Simulation summary

Compound	Symmetry	Theory	mh* (harmonic average over directions) [m₀]
MgZnSiO4	P2/m, no. 10	vdW-DF	2.563